First-principles data

When the gas-phase ligand exchange MoO2(acac)2 + SiH3N(CH3)2 → MoO2(N(CH3)2)(acac) + SiH3OC(CH3)(CHC(CH3)(O)) (acac: acetylacetonate) is calculated with ωB97X-D3(BJ), the length of the newly formed Mo–N bond in the first product is 1.92 angstrom, the BO_Mayer(Mo–N) of the new bond in product 1 is 1.09 and the Hirshfeld partial charge on the Mo atom of the first product is 0.91 e.

When the gas-phase reaction MoF6 + Si(NH2)4 → Mo(NHSi(NH2)3)F5 + HF (second reactant: a molecular model of an amino group; surface modeled: silicon nitride) is calculated with ωB97X-D3(BJ) (remark: the new group bends back onto the metal, which a surface may not allow), the length of the newly formed Mo–N bond in the first product is 1.94 angstrom, the BO_Mayer(Mo–N) of the new bond in product 1 is 1.14 and the Hirshfeld partial charge on the Mo atom of the first product is 1.02 e.